compound	symmetry	case	theory	remark	result
additional tantalum atom in the amorphous Ti42C17N41 matrix	-	initial guess: largest voids, structure relaxed, mean across sites	PBEsol on r2SCAN geometries	not checked against measurements; a learned potential made the glass	dissolution energy relative to bulk Ta -0.83 eV
hydrogenated amorphous silicon carbonitride (SiCN:H) with 39% H (modelled as Si36N22C28H54)	-	one Cl2 molecule, at one cell's lowest site, centred 2.8 Å from the nearest atom of the undisturbed glass, closest contact Cl to N 2.21 Å	rev-vdW-DF2 on r2SCAN+rVV10 geometries	not checked against measurements; the glass is a bond-switching model; for the intact gas, which may also react with the glass; the gas is partly an ion, which semilocal DFT favours	solution energy (relative to the free gas, negative if bound) -1.06 eV
Pb dissolved interstitially in a-SiCN:H with 39% H	-	+1 charge state, Fermi level at the middle of the gap, averaged over supercells using the most stable site in each	PBEsol on r2SCAN geometries	not checked against measurements; the glass is a bond-switching model; charge or spin leaves the guest in some cells	dissolution energy relative to bulk Pb 2.43 eV; E_sol (ref. free Pb atom) -0.92 eV
NiAl	Pm-3m	Ge(Ni) center	optB86b-vdW on r2SCAN geometries	not checked against measurements	heat of solution of germanium (references: bulk Ge and bulk Ni) 2.36 eV